LAK ΔSCF on r²SCAN geometries gives a Hf atom (bonded to 1 N at 2.06 Å and 5 O at 2.09 to 2.41 Å; bonded to the added N; 2.9 Å into the monoclinic HfO2(001) from the electrode's outer plane) at N on O's site (1.7 Å into the monoclinic HfO2(001) from the electrode's outer plane) in a stack of Ti₃AlC(001)/m-HfO₂(001)/Ti₃AlC(001) MIM structure (remark: atoms' shifts narrowly missed their lab check; one small model of the interface; atoms move off their sites; the stack's own moments are left out; a final state screened by an electron from the metal, up to 1 eV under the poorly screened one; the oxide's binding energies are probably too high) a Hf 4f binding energy relative to gas-phase HfF₄ (solid referenced to the Fermi level, gas to the vacuum level) of -8.83 eV.